W(110) (clean surface), surface W atom (bonded to H and 10 W; level with the adsorbate-free surface's top heavy atom; one of 3 alike) beside reacted Ta(NMe2)5 (split into C8H24N4Ta (on W) and C2H6N (on W)), adsorbed at an areal density of 0.88/nm² by PBEsol ΔSCF on r2SCAN+rVV10 geometries (remark: its lab check passed, but had no case like this; other products may be lower) -> E_B(W 4f7/2) (E_F = 0, calibrated to one experimental line) 31.11 eV, XPS chemical shift of W 4f7/2 from the substrate component -0.28 eV